Computed values

5-layer stack of BN in Ab Bc Ca Bc Ab stacking, bottom-up stacking notation, uppercase anions / HSE06 on r2SCAN+rVV10 geometries (remark: not checked against measurements) / mean electrostatic potential at layer 2's atoms minus layer 1's (from the bottom) 133.7 mV / mean electrostatic potential at layer 3's atoms minus layer 2's (from the bottom) 114.8 mV / mean electrostatic potential at layer 4's atoms minus layer 3's (from the bottom) -114.8 mV / mean electrostatic potential at layer 5's atoms minus layer 4's (from the bottom) -133.7 mV